Calculated properties

We ran ωB97M-V/SMD//B3LYP-D4 with no outer waters and a literature proton hydration energy on the dissociation HCN ⇌ CN⁻ + H⁺ in water (ligand, in any protonation state: cyanide) (remark: this method missed its lab check; the method's mean absolute error on like measurements is 3.0 log units) and found that its acid dissociation constant (pKa) at 25 °C is 9.7 and its standard Gibbs free energy of reaction at 25 °C is 55.1 kJ/mol.

When the acid ionization [VOF(OH)2](aq) ⇌ H⁺(aq) + [VO2F(OH)]⁻(aq) is calculated with PBE0-D3(BJ)/SMD//B3LYP-D4 with 12 explicit outer waters (remark: the same calculation in ωB97M-V/SMD missed its lab check; the method's mean absolute error on like measurements is 2.2 log units; a species often fell apart among outer waters), the acid dissociation constant (pKa) at 25 °C is -0.2.

We ran ωB97M-V/C-PCM//B3LYP-D4 with no outer waters and a literature proton hydration energy on the acid ionization [WO(O2)2(H2O)2](aq) ⇌ H⁺(aq) + [WO(O2)2(OH)(H2O)]⁻(aq) (ligand, in any protonation state: peroxide) (remark: the same calculation in ωB97M-V/SMD missed its lab check) and found that its acid dissociation constant (pKa) at 25 °C is -7.1.

When the aqueous equilibrium [HfF(OH)(H2O)5]²⁺ ⇌ [HfF(OH)2(H2O)4]⁺ + H⁺ is calculated with ωB97M-V/SMD//B3LYP-D4 with 12 explicit outer waters plus a DLPNO-CCSD(T) correction found without them (remark: the same calculation in ωB97M-V/SMD missed its lab check; the method's mean absolute error on like measurements is 1.9 log units), the acid dissociation constant (pKa) at 25 °C is 3.4.

When [Al(C4H4O6)(H2O)4]⁺ = [Al(C4H3O6)(H2O)3] + H2O + H⁺ (aqueous) (ligand, in any protonation state: L-tartrate) is calculated with PBE0-D3(BJ)/SMD//B3LYP-D4 with 12 explicit outer waters (remark: the same calculation in ωB97M-V/SMD missed its lab check; the method's mean absolute error on like measurements is 2.2 log units), the acid dissociation constant (pKa) at 25 °C is 0.8.

We ran r2SCAN-D4/SMD//B3LYP-D4 with no outer waters and a literature proton hydration energy on the aqueous equilibrium [SnF3(OH)(H2O)2] ⇌ [SnF3(OH)2(H2O)]⁻ + H⁺ (remark: the same calculation in ωB97M-V/SMD missed its lab check; the method's mean absolute error on like measurements is 4.0 log units) and found that its acid dissociation constant (pKa) at 25 °C is 0.5.

We ran ωB97M-V/C-PCM//B3LYP-D4 with no outer waters and a literature proton hydration energy on [Co(CH2N5)(H2O)5]⁺ = [Co(CH2N5)(OH)(H2O)3] + H2O + H⁺ (aqueous) (ligand, in any protonation state: 5-aminotetrazolate) (remark: the same calculation in ωB97M-V/SMD missed its lab check) and found that its acid dissociation constant (pKa) at 25 °C is 8.8.

When the aqueous equilibrium [CrF2(H2O)4]⁺ ⇌ [CrF2(OH)(H2O)3] + H⁺ is calculated with LC-ωPBE-D3(BJ)/SMD//B3LYP-D4 with no outer waters and a literature proton hydration energy (remark: the same calculation in ωB97M-V/SMD missed its lab check; the method's mean absolute error on like measurements is 4.1 log units), the acid dissociation constant (pKa) at 25 °C is 6.0.

We ran ωB97M-V/SMD//B3LYP-D4 with 12 explicit outer waters plus a DLPNO-CCSD(T) correction found without them on H2O uptake by the [VO2F2]⁻ anion in aqueous solution yielding the [VO2F2(OH)]²⁻ dianion and H⁺ (remark: the same calculation in ωB97M-V/SMD missed its lab check; the method's mean absolute error on like measurements is 1.9 log units; a large T1 diagnostic) and found that its acid dissociation constant (pKa) at 25 °C is 8.0.

We ran LC-ωPBE-D3(BJ)/SMD//B3LYP-D4 with no outer waters and a literature proton hydration energy on the reaction [WO2(C6H4O2)(OH)(H2O)]⁻(aq) ⇌ [WO3(C6H4O2)(H2O)]²⁻(aq) + H⁺(aq) (ligand, in any protonation state: catecholate) (remark: the same calculation in ωB97M-V/SMD missed its lab check; the method's mean absolute error on like measurements is 4.1 log units) and found that its acid dissociation constant (pKa) at 25 °C is 13.1.

When [CoCl(H2O)5]⁺ = [CoCl(OH)(H2O)3] + H2O + H⁺ (aqueous) is calculated with LC-ωPBE-D3(BJ)/SMD//B3LYP-D4 with no outer waters and a literature proton hydration energy (remark: the same calculation in ωB97M-V/SMD missed its lab check; the method's mean absolute error on like measurements is 4.1 log units), the acid dissociation constant (pKa) at 25 °C is 9.9.

When the acid dissociation [Mg(NH2OH)(H2O)5]²⁺ ⇌ [Mg(NH2OH)(OH)(H2O)4]⁺ + H⁺ in water (ligand, in any protonation state: hydroxylamine) is calculated with ωB97M-V/SMD//B3LYP-D4 with no outer waters and a literature proton hydration energy (remark: this method missed its lab check; the method's mean absolute error on like measurements is 4.1 log units), the acid dissociation constant (pKa) at 25 °C is 6.6 and the standard Gibbs free energy of reaction at 25 °C is 37.6 kJ/mol.

We ran PBE0-D3(BJ)/SMD//B3LYP-D4 with no outer waters and a literature proton hydration energy on the reaction [Si(H2SiO4)(OH)3]⁻(aq) ⇌ [SiO(H2SiO4)(OH)2]²⁻(aq) + H⁺(aq) (ligand, in any protonation state: silicate) (remark: the same calculation in ωB97M-V/SMD missed its lab check; the method's mean absolute error on like measurements is 4.1 log units) and found that its acid dissociation constant (pKa) at 25 °C is 18.0.

When the dissociation C7H6O3 ⇌ C7H5O3⁻ + H⁺ in water (ligand, in any protonation state: salicylate) is calculated with DLPNO-CCSD(T)/CBS//B3LYP-D4 plus ωB97M-V/SMD solvation with no outer waters and a literature proton hydration energy (remark: the same calculation in ωB97M-V/SMD missed its lab check; the method's mean absolute error on like measurements is 3.2 log units), the acid dissociation constant (pKa) at 25 °C is 4.7.

We ran ωB97M-V/SMD//B3LYP-D4 with 12 explicit outer waters on the acid dissociation [Bi(OH)(H2O)5]²⁺ ⇌ [Bi(OH)2(H2O)4]⁺ + H⁺ in water (remark: this method missed its lab check; the method's mean absolute error on like measurements is 1.6 log units) and found that its acid dissociation constant (pKa) at 25 °C is 2.8 and its standard Gibbs free energy of reaction at 25 °C is 16.0 kJ/mol.

When the aqueous equilibrium [TiCl(OH)3(H2O)2] ⇌ [TiCl(OH)4(H2O)]⁻ + H⁺ is calculated with PBE0-D3(BJ)/SMD//B3LYP-D4 with 12 explicit outer waters (remark: the same calculation in ωB97M-V/SMD missed its lab check; the method's mean absolute error on like measurements is 2.2 log units), the acid dissociation constant (pKa) at 25 °C is 3.9.

When the solution-phase equilibrium [Ir(OH)2(H2O)4]⁺ ⇄ [Ir(OH)3(H2O)3] + H⁺ (solvent: water) is calculated with r2SCAN-D4/SMD//B3LYP-D4 with no outer waters and a literature proton hydration energy (remark: the same calculation in ωB97M-V/SMD missed its lab check; the method's mean absolute error on like measurements is 4.0 log units), the acid dissociation constant (pKa) at 25 °C is 5.2.

When the aqueous equilibrium [Sn(OH)3(H2O)3]⁺ ⇌ [Sn(OH)4(H2O)2] + H⁺ is calculated with PBE0-D3(BJ)/SMD//B3LYP-D4 with 12 explicit outer waters (remark: the same calculation in ωB97M-V/SMD missed its lab check; the method's mean absolute error on like measurements is 2.2 log units; a structure keeps a stray imaginary mode), the acid dissociation constant (pKa) at 25 °C is 3.4.

When [Ce(OH)2(H2O)5]⁺ = [Ce(OH)3(H2O)3] + H2O + H⁺ (aqueous) is calculated with r2SCAN-D4/SMD//B3LYP-D4 with 12 explicit outer waters (remark: the same calculation in ωB97M-V/SMD missed its lab check; the method's mean absolute error on like measurements is 2.6 log units; Ce's f orbital was held fixed, which can move it by several kJ/mol), the acid dissociation constant (pKa) at 25 °C is 8.4.

When the aqueous protolysis reaction [Cr(C3H4N2)(H2O)5]³⁺ ⇄ [Cr(C3H4N2)(OH)(H2O)4]²⁺ + H⁺ (ligand, in any protonation state: imidazole) is calculated with r2SCAN-D4/SMD//B3LYP-D4 with 12 explicit outer waters (remark: the same calculation in ωB97M-V/SMD missed its lab check; the method's mean absolute error on like measurements is 2.6 log units), the acid dissociation constant (pKa) at 25 °C is 2.6.

We ran ωB97M-V/C-PCM//B3LYP-D4 with no outer waters and a literature proton hydration energy on the acid dissociation [Ni(NH2OH)(H2O)5]²⁺ ⇌ [Ni(NH2O)(H2O)5]⁺ + H⁺ in water (ligand, in any protonation state: hydroxylamine) (remark: the same calculation in ωB97M-V/SMD missed its lab check) and found that its acid dissociation constant (pKa) at 25 °C is 8.4.

When the aqueous equilibrium [Fe(C2H7NO)(H2O)5]³⁺ ⇌ [Fe(C2H6NO)(H2O)4]²⁺ + H2O + H⁺ (ligand, in any protonation state: ethanolamine) is calculated with ωB97M-V/SMD//B3LYP-D4 with no outer waters and a literature proton hydration energy (remark: this method missed its lab check; the method's mean absolute error on like measurements is 4.1 log units), the acid dissociation constant (pKa) at 25 °C is -3.7 and the standard Gibbs free energy of reaction at 25 °C is -21.1 kJ/mol.

We ran PBE0-D3(BJ)/SMD//B3LYP-D4 with 12 explicit outer waters on the dissociation C4H6O6 ⇌ C4H5O6⁻ + H⁺ in water (ligand, in any protonation state: L-tartrate) (remark: the method's mean absolute error on like measurements is 1.6 log units) and found that its acid dissociation constant (pKa) at 25 °C is 1.0.

When the aqueous equilibrium [Ge(C6H4O2)(OH)3]⁻ + H2O ⇌ [Ge(C6H4O2)(OH)4]²⁻ + H⁺ (ligand, in any protonation state: catecholate) is calculated with PBE0-D3(BJ)/SMD//B3LYP-D4 with no outer waters and a literature proton hydration energy (remark: the same calculation in ωB97M-V/SMD missed its lab check; the method's mean absolute error on like measurements is 4.1 log units), the acid dissociation constant (pKa) at 25 °C is 18.2.

When the acid dissociation [Ni(NH3)2(H2O)4]²⁺ ⇌ [Ni(NH3)2(OH)(H2O)3]⁺ + H⁺ in water is calculated with r2SCAN-D4/SMD//B3LYP-D4 with no outer waters and a literature proton hydration energy (remark: the same calculation in ωB97M-V/SMD missed its lab check; the method's mean absolute error on like measurements is 4.0 log units), the acid dissociation constant (pKa) at 25 °C is 12.3.

We ran r2SCAN-D4/SMD//B3LYP-D4 with 12 explicit outer waters on the dissociation C2H8O7P2 ⇌ C2H7O7P2⁻ + H⁺ in water (ligand, in any protonation state: 1-hydroxyethane-1,1-diphosphonate) (remark: the method's mean absolute error on like measurements is 2.0 log units) and found that its acid dissociation constant (pKa) at 25 °C is 2.3.

We ran ωB97M-V/C-PCM//B3LYP-D4 with no outer waters and a literature proton hydration energy on the solution-phase equilibrium [Ru(C2H6O7P2)(H2O)4]⁺ ⇄ [Ru(C2H5O7P2)(H2O)4] + H⁺ (solvent: water) (ligand, in any protonation state: 1-hydroxyethane-1,1-diphosphonate) (remark: the same calculation in ωB97M-V/SMD missed its lab check) and found that its acid dissociation constant (pKa) at 25 °C is -1.1.

We ran r2SCAN-D4/SMD//B3LYP-D4 with no outer waters and a literature proton hydration energy on the aqueous equilibrium [Ge(HPO4)(OH)3]⁻ + H2O ⇌ [Ge(HPO4)(OH)4]²⁻ + H⁺ (ligand, in any protonation state: phosphate) (remark: the same calculation in ωB97M-V/SMD missed its lab check; the method's mean absolute error on like measurements is 4.0 log units) and found that its acid dissociation constant (pKa) at 25 °C is 7.3.

When the solution-phase equilibrium [InCl2(H2O)4]⁺ ⇄ [InCl2(OH)(H2O)3] + H⁺ (solvent: water) is calculated with PBE0-D3(BJ)/SMD//B3LYP-D4 with 12 explicit outer waters (remark: the same calculation in ωB97M-V/SMD missed its lab check; the method's mean absolute error on like measurements is 2.2 log units), the acid dissociation constant (pKa) at 25 °C is 6.4.

We ran ωB97M-V/SMD//B3LYP-D4 with 12 explicit outer waters plus a DLPNO-CCSD(T) correction found without them on the aqueous equilibrium [Ti(C2H4NO2)(OH)3(H2O)] ⇌ [TiO(C2H4NO2)(OH)2(H2O)]⁻ + H⁺ (ligand, in any protonation state: glycinate) (remark: the same calculation in ωB97M-V/SMD missed its lab check; the method's mean absolute error on like measurements is 1.9 log units) and found that its acid dissociation constant (pKa) at 25 °C is 2.9.

We ran PBE0-D3(BJ)/SMD//B3LYP-D4 with 12 explicit outer waters on the reaction [TaO(OH)4(H2O)]⁻(aq) ⇌ [TaO(OH)5]²⁻(aq) + H⁺(aq) (remark: the same calculation in ωB97M-V/SMD missed its lab check; the method's mean absolute error on like measurements is 2.2 log units) and found that its acid dissociation constant (pKa) at 25 °C is 7.4.

When the reaction C2H8NO⁺(aq) ⇌ C2H7NO(aq) + H⁺(aq) (ligand, in any protonation state: ethanolamine) is calculated with r2SCAN-D4/SMD//B3LYP-D4 with no outer waters and a literature proton hydration energy (remark: the same calculation in ωB97M-V/SMD missed its lab check; the method's mean absolute error on like measurements is 3.4 log units), the acid dissociation constant (pKa) at 25 °C is 9.3.